Simulation summary

ordered SnS₁.₅Te₀.₅ in P3m1, trigonal / PBE+D3(BJ) / formation enthalpy: -0.20 eV per atom
GaScO₃ in Cm, monoclinic / MACE-MPA-0 (machine-learned potential) / formation enthalpy: -2.77 eV per atom
CdZn₂O₃ in P3m1, trigonal / DFT (PBE) / formation enthalpy: -1.25 eV per atom
Cs₆Ni₂O₅ in C2/m, monoclinic / PBE+U / formation enthalpy: -1.21 eV per atom
chromium niobate (CrNbO₄) in Pmn2₁, orthorhombic / DFT (PBEsol) / formation enthalpy: -2.27 eV per atom
SnGe in P63/mmc / DFT-LDA / formation enthalpy: 0.16 eV per atom
Hg₈S₃Se₃Te₂ in P3m1, trigonal / DFT-LDA / formation enthalpy: -0.18 eV per atom
rock-salt GeS in Fm-3m / DFT (PBEsol) / formation enthalpy: -0.30 eV per atom [expt.: GeS (orthorhombic, Pnma): formation enthalpy = -69 kJ/mol]
La₂BiAlO₆ in P4/mmm, tetragonal / WC (remark: doubtful: it includes the strain energy of another functional's geometry) / formation enthalpy: -2.52 eV per atom
3C-SiC in F-43m / PBEsol+D3(BJ) / formation enthalpy: -0.29 eV per atom [expt.: formation enthalpy = -62.7 kJ/mol (3C, 298 K)]
Cd₃Al₂SiO₈ in Cm, monoclinic / r2SCAN meta-GGA (remark: doubtful: it includes the strain energy of another functional's geometry) / formation enthalpy: -2.17 eV per atom
cubic Laves phase GdNi₂ / PET-OMat-S (machine-learned potential) / formation enthalpy: -0.40 eV per atom